When kagome SnCo is calculated with r²SCAN, the phonon free energy at 50 K is 29 meV/atom, the phonon free energy at 100 K is 26 meV/atom, the phonon free energy at 200 K is 6 meV/atom, the phonon free energy at 298 K is -24 meV/atom, the phonon free energy at 600 K is -160 meV/atom and the phonon free energy at 1000 K is -400 meV/atom. We ran HSE on RuAlBaO6 in P312 and found that its electronic contribution to the dielectric constant is 4.52, its refractive index is 2.13, its birefringence is 0.232, its reflectance R (hν < Eg) is 0.130 and its optical polarizability is 16.2 Å³ per formula unit. We ran HSE06 + SOC on holes in β-Ga2Se3 in Cc and found that its thermoelectric power at 900 K and a carrier density of 1e+18 cm⁻³ is 678 uV/K, its thermoelectric power at 900 K and a carrier density of 1e+19 cm⁻³ is 480 uV/K, its thermoelectric power at 900 K and a carrier density of 1e+20 cm⁻³ is 288 uV/K and its thermoelectric power at 900 K and a carrier density of 1e+21 cm⁻³ is 124 uV/K. We ran PBEsol + SOC on Sn4Ir4Ba3 in I-43m and found that its superconducting gap Δ is 0.046 meV, its λL is 100 nm, its superconducting coherence length is 890 nm, its renormalized Sommerfeld coefficient γ0(1 + λep) is 24 mJ/(K² mol of formula units), its DOS at EF summed over both spin channels is 0.66 per eV per atom and its plasma frequency ωp is 2.3 eV.